Calculated properties

We ran PBEsol on ordered ScTa0.5Nb0.5O4 (space group Pnc2) and found that its E_form is -3.16 eV/atom.

When SrCa3Zn2N4 (space group Amm2) is calculated with PET-MAD-S 1.6 (machine-learned potential), the E_form is -0.84 eV/atom.

When Hf2AgCd intermetallic (space group P4mm) is calculated with PBEsol, the E_form is -0.14 eV/atom.

We ran LDA on PdTe2 (space group P-3m1) (remark: doubtful: it includes the strain energy of another functional's geometry) and found that its E_form is -0.32 eV/atom. As measured, it has a formation enthalpy of -75.75 kJ/mol, or -0.2617 eV/atom (298.15 K, solution calorimetry).

We ran r²SCAN on Ni2AuIn2 intermetallic (space group P3m1) (remark: doubtful: it includes the strain energy of another functional's geometry) and found that its E_form is -0.16 eV/atom.

We ran PBE on NaMg2Ta3O10 (sodium magnesium tantalum oxide) (space group P4/mmm) and found that its E_form is -2.48 eV/atom.

We ran vdW-DF-cx on Hf1 N3 P1 (space group Amm2) and found that its E_form is -1.08 eV/atom.

We ran PET-MAD-S 1.6 (machine-learned potential) on As2 F1 Mg2 Mo1 (space group P-6m2) and found that its E_form is -1.02 eV/atom.

When a sheet of ordered W0.5Mo0.5Te2 is calculated with LAK (remark: doubtful: it includes the strain energy of another functional's geometry), the E_form is -0.05 eV/atom.

When Sr2AlTaO6 (strontium aluminum tantalum oxide) (space group P4/mmm) is calculated with PBEsol, the E_form is -3.15 eV/atom.

When HfSiN2O (space group Cc) is calculated with PBEsol, the E_form is -1.95 eV/atom.

When IrMoO5 (iridium molybdenum oxide) (space group Amm2) is calculated with PBE (remark: doubtful: it includes the strain energy of another functional's geometry), the E_form is -1.30 eV/atom.

When Sn3S2Se4 (space group P-3m1) (P-3m1 order with 33% unlike pairs) is calculated with SevenNet-0 (machine-learned potential) (remark: doubtful: it includes the strain energy of another functional's geometry), the E_form is -0.35 eV/atom.

We ran PET-MAD-S 1.6 (machine-learned potential) on ordered Mg0.5Hg0.5S (space group R3m) and found that its E_form is -0.94 eV/atom.

When S1 Se1 Sn1 Zn1 (space group P4/mmm) is calculated with PET-MAD-S 1.6 (machine-learned potential), the E_form is -0.42 eV/atom.

We ran PBEsol on LiCaAlF6 (space group P312) and found that its E_form is -3.61 eV/atom.

We ran SCAN on InScO3 (indium scandium oxide) (space group R32) (remark: doubtful: it includes the strain energy of another functional's geometry) and found that its E_form is -2.85 eV/atom.

We ran SevenNet-l3i5 (machine-learned potential) on La6ZnSnC2 (lanthanum zinc tin carbide) (space group P4/mmm) and found that its E_form is -0.35 eV/atom.

When ordered PbZr0.5Ti0.5O3 (space group P4/mmm) (input structure: Cmmm, No. 65) is calculated with r²SCAN, the E_form is -2.63 eV/atom.

We ran PBEsol on ZrHfTi2Si4 (space group Pmmm) and found that its E_form is -0.58 eV/atom.

We ran r²SCAN on Nb1 Se1 Te1 (space group P-3m1) (remark: doubtful: it includes the strain energy of another functional's geometry) and found that its E_form is -0.73 eV/atom.

When InGa3Al2N6 (indium gallium aluminum nitride) (space group Cm) is calculated with PBE (remark: doubtful: it includes the strain energy of another functional's geometry), the E_form is -0.65 eV/atom.

When HfZr2NbS8 (hafnium zirconium niobium sulfide) (space group Pmm2) is calculated with PBEsol, the E_form is -1.20 eV/atom.

We ran rev-vdW-DF2 on CuMoP2S6 (space group C2) and found that its E_form is -0.34 eV/atom.

We ran LDA on Cd4HgS5 (space group Cm) (remark: doubtful: it includes the strain energy of another functional's geometry) and found that its E_form is -0.58 eV/atom.

We ran MACE-MPA-0 (machine-learned potential) on monoclinic NiP2 and found that its E_form is -0.37 eV/atom. As measured, it has a formation enthalpy of -129.3 kJ/mol (298 K, relative to white phosphorus).

We ran r²SCAN on TiPdNi2Si8 (titanium palladium nickel silicide) (space group Cmmm) (remark: doubtful: it includes the strain energy of another functional's geometry) and found that its E_form is -0.23 eV/atom.

When Al1 B1 N2 (space group P3m1) is calculated with PBEsol, the E_form is -1.06 eV/atom.

We ran PBE on BaCd2S3 (barium cadmium sulfide) (space group Cmmm) (remark: doubtful: it includes the strain energy of another functional's geometry) and found that its E_form is -0.87 eV/atom.

We ran PBEsol on ordered Mg0.5Zn0.5Te (space group P-4m2) and found that its E_form is -0.59 eV/atom.

When MgSnO2 (magnesium tin oxide) (space group P3m1) is calculated with PBE, the E_form is -1.71 eV/atom.

When α-quartz SiO2 (space group P3221) is calculated with r2SCAN+rVV10 (remark: doubtful: it includes the strain energy of another functional's geometry), the E_form is -3.08 eV/atom. As measured, it has a formation enthalpy of -910.7 kJ/mol (α-quartz, 298 K).